When monoclinic Pu2I3F (space group No. 12) is calculated with r2SCAN+rVV10, the average Bader volume of Pu is 24.3 Å³, the average Bader volume of I is 46.4 Å³ and the average Bader volume of F is 14.5 Å³.
We ran HSE06 on triclinic CoUI6 (space group No. 2) and found that its maximum absolute local magnetic moment on Co (atomic-sphere integration) is 2.65 Bohr magnetons and its maximum absolute local magnetic moment on U (atomic-sphere integration) is 2.01 Bohr magnetons.